Simulation summary

a bilayer of GaSe-type Ga2SSe (Se-Ga-Ga-S from the bottom) on H-MoTe2 sliding from AbA BaaB to AbA CbbC stacking, sites lettered from the bottom, anions in capitals, strained to a common lattice; HSE06-D3(BJ) on r2SCAN+rVV10 geometries (remark: not checked against measurements); change in the electrostatic potential step (vacuum above minus below): 12.8 mV; switchable 2D polarization (half the magnitude of the change in the vertical dipole per area): 0.057 pC/m
antiparallel bilayer of HfS2 on H-MoTe2 sliding from AbA BaC to AbA CbA stacking, sites lettered from the bottom, anions in capitals, strained to a common lattice; optB86b-vdW (remark: not checked against measurements; rough, as the gap is nearly or fully closed); change in the electrostatic potential step (vacuum above minus below): -30.1 mV; switchable 2D polarization (half the magnitude of the change in the vertical dipole per area): 0.133 pC/m
an antiparallel bilayer of PtSe2 sliding from AbC AcB to AbC BaC stacking, sites lettered from the bottom, anions in capitals; HSE06-D3(BJ) on r2SCAN+rVV10 geometries (remark: not checked against measurements); change in the electrostatic potential step (vacuum above minus below): -170.4 mV; switchable 2D polarization (half the magnitude of the change in the vertical dipole per area): 0.755 pC/m
stack of two identically oriented WSe2 monolayers gliding from the AbA BcB to the AbA CaC arrangement, at +4% biaxial strain, sites lettered from the bottom, anions in capitals; HSE06-D3(BJ) on r2SCAN+rVV10 geometries (remark: not checked against measurements); change in the electrostatic potential step (vacuum above minus below): 114.8 mV; switchable 2D polarization (half the magnitude of the change in the vertical dipole per area): 0.508 pC/m
bilayer of α-In2Se3 (fourfold side down) sliding from AbBcA BaAcB to AbBcA CbBaC stacking, sites lettered from the bottom, anions in capitals; optB86b-vdW (remark: not checked against measurements; rough, as the gap is nearly or fully closed; a layer's own planes slip at some shifts, so it may keep its form only by symmetry); change in the electrostatic potential step (vacuum above minus below): -30.0 mV; switchable 2D polarization (half the magnitude of the change in the vertical dipole per area): 0.133 pC/m
an antiparallel bilayer of SnS2 on H-MoTe2 sliding from AbA BaC to AbA CbA stacking, sites lettered from the bottom, anions in capitals, strained to a common lattice; optB86b-vdW (remark: not checked against measurements; rough, as the gap is nearly or fully closed); change in the electrostatic potential step (vacuum above minus below): -15.9 mV; switchable 2D polarization (half the magnitude of the change in the vertical dipole per area): 0.070 pC/m
an antiparallel bilayer of GaS on H-MoTe2 sliding from AbA BaaB to AbA CbbC stacking, sites lettered from the bottom, anions in capitals, strained to a common lattice; HSE06-D3(BJ) on r2SCAN+rVV10 geometries (remark: not checked against measurements); change in the electrostatic potential step (vacuum above minus below): 14.7 mV; switchable 2D polarization (half the magnitude of the change in the vertical dipole per area): 0.065 pC/m
parallel bilayer of PtS2 on H-MoTe2 sliding from AbA BcA to AbA CaB stacking, sites lettered from the bottom, anions in capitals, strained to a common lattice; HSE06-D3(BJ) on r2SCAN+rVV10 geometries (remark: not checked against measurements); change in the electrostatic potential step (vacuum above minus below): 180.3 mV; switchable 2D polarization (half the magnitude of the change in the vertical dipole per area): 0.798 pC/m
stack of two identically oriented MoS2 monolayers gliding from the AbA BcB to the AbA CaC arrangement, under a vertical pressure of 0.5 GPa, sites lettered from the bottom, anions in capitals; HSE06-D3(BJ) on r2SCAN+rVV10 geometries (remark: not checked against measurements); change in the electrostatic potential step (vacuum above minus below): 114.3 mV; switchable 2D polarization (half the magnitude of the change in the vertical dipole per area): 0.506 pC/m
parallel bilayer of WSi2N4 sliding from AbBcBbA BcCaCcB to AbBcBbA CaAbAaC stacking, sites lettered from the bottom, anions in capitals; r2SCAN+rVV10 (remark: not checked against measurements); change in the electrostatic potential step (vacuum above minus below): -267.2 mV; switchable 2D polarization (half the magnitude of the change in the vertical dipole per area): 1.183 pC/m; interlayer binding energy: 27.21 meV/Å²; sliding barrier: 12.71 meV per unit cell; sliding barrier per area: 1.751 meV/Å²; peak interlayer shear stress: 524 MPa
0°-twist heterobilayer with SnS2 above GaSe shifted laterally from AbbA BcA to AbbA CaB stacking, sites lettered from the bottom, anions in capitals, strained to a common lattice; HSE06-D3(BJ) on r2SCAN+rVV10 geometries (remark: not checked against measurements); change in the electrostatic potential step (vacuum above minus below): 46.4 mV; switchable 2D polarization (half the magnitude of the change in the vertical dipole per area): 0.206 pC/m
a parallel bilayer of MoSe2 sliding from AbA BcB to AbA CaC stacking, under a vertical pressure of 2 GPa, sites lettered from the bottom, anions in capitals; HSE06-D3(BJ) on r2SCAN+rVV10 geometries (remark: not checked against measurements); change in the electrostatic potential step (vacuum above minus below): 146.0 mV; switchable 2D polarization (half the magnitude of the change in the vertical dipole per area): 0.647 pC/m
an antiparallel bilayer of PtSe2 on GaSe sliding from AbbA BaC to AbbA CbA stacking, sites lettered from the bottom, anions in capitals, strained to a common lattice; HSE06-D3(BJ) on r2SCAN+rVV10 geometries (remark: not checked against measurements); change in the electrostatic potential step (vacuum above minus below): -69.8 mV; switchable 2D polarization (half the magnitude of the change in the vertical dipole per area): 0.309 pC/m
a bilayer of H-WSTe (S-W-Te from the bottom) on MoSe2 sliding from AbA BcB to AbA CaC stacking, sites lettered from the bottom, anions in capitals, strained to a common lattice; HSE06-D3(BJ) on r2SCAN+rVV10 geometries (remark: not checked against measurements); change in the electrostatic potential step (vacuum above minus below): 120.6 mV; switchable 2D polarization (half the magnitude of the change in the vertical dipole per area): 0.534 pC/m
parallel bilayer InSe sliding from the AbbA BccB to the AbbA CaaC configuration, under a vertical pressure of 4 GPa, sites lettered from the bottom, anions in capitals; HSE06-D3(BJ) on r2SCAN+rVV10 geometries (remark: not checked against measurements); change in the electrostatic potential step (vacuum above minus below): 3.1 mV; switchable 2D polarization (half the magnitude of the change in the vertical dipole per area): 0.014 pC/m
a parallel bilayer of H-MoTe2 sliding from AbA BcB to AbA CaC stacking, at +1% biaxial strain, sites lettered from the bottom, anions in capitals; HSE06-D3(BJ) on r2SCAN+rVV10 geometries (remark: not checked against measurements); change in the electrostatic potential step (vacuum above minus below): 113.0 mV; switchable 2D polarization (half the magnitude of the change in the vertical dipole per area): 0.500 pC/m
bilayer of WSSe (Se-W-S from the bottom) on MoSSe (S-Mo-Se from the bottom) sliding from AbA BcB to AbA CaC stacking, sites lettered from the bottom, anions in capitals, strained to a common lattice; HSE06-D3(BJ) on r2SCAN+rVV10 geometries (remark: not checked against measurements); change in the electrostatic potential step (vacuum above minus below): 67.6 mV; switchable 2D polarization (half the magnitude of the change in the vertical dipole per area): 0.299 pC/m
antiparallel ZrSe2 homobilayer switching from AbC AcB to AbC BaC stacking by interlayer sliding, under a vertical pressure of 4 GPa, sites lettered from the bottom, anions in capitals; HSE06-D3(BJ) on r2SCAN+rVV10 geometries (remark: not checked against measurements); change in the electrostatic potential step (vacuum above minus below): -141.5 mV; switchable 2D polarization (half the magnitude of the change in the vertical dipole per area): 0.627 pC/m
0°-twist heterobilayer with HfSe2 above GaSe shifted laterally from AbbA BcA to AbbA CaB stacking, sites lettered from the bottom, anions in capitals, strained to a common lattice; HSE06-D3(BJ) on r2SCAN+rVV10 geometries (remark: not checked against measurements); change in the electrostatic potential step (vacuum above minus below): 67.5 mV; switchable 2D polarization (half the magnitude of the change in the vertical dipole per area): 0.299 pC/m
monolayer HfSe2 on monolayer ZrSe2 (parallel, AbC AbC → AbC BcA sliding), sites lettered from the bottom, anions in capitals, strained to a common lattice; HSE06-D3(BJ) on r2SCAN+rVV10 geometries (remark: not checked against measurements); change in the electrostatic potential step (vacuum above minus below): -17.6 mV; switchable 2D polarization (half the magnitude of the change in the vertical dipole per area): 0.078 pC/m
monolayer SnS2 on monolayer ZrS2 (parallel, AbC AbC → AbC BcA sliding), sites lettered from the bottom, anions in capitals, strained to a common lattice; HSE06-D3(BJ) on r2SCAN+rVV10 geometries (remark: not checked against measurements); change in the electrostatic potential step (vacuum above minus below): -21.1 mV; switchable 2D polarization (half the magnitude of the change in the vertical dipole per area): 0.093 pC/m
a bilayer of MoSSe (Se-Mo-S from the bottom) on WSe2 sliding from AbA BaB to AbA CbC stacking, sites lettered from the bottom, anions in capitals, strained to a common lattice; HSE06-D3(BJ) on r2SCAN+rVV10 geometries (remark: not checked against measurements); change in the electrostatic potential step (vacuum above minus below): 7.9 mV; switchable 2D polarization (half the magnitude of the change in the vertical dipole per area): 0.035 pC/m
antiparallel HfSe2 homobilayer switching from AbC AcB to AbC BaC stacking by interlayer sliding, at -2% biaxial strain, sites lettered from the bottom, anions in capitals; HSE06-D3(BJ) on r2SCAN+rVV10 geometries (remark: not checked against measurements); change in the electrostatic potential step (vacuum above minus below): -124.9 mV; switchable 2D polarization (half the magnitude of the change in the vertical dipole per area): 0.553 pC/m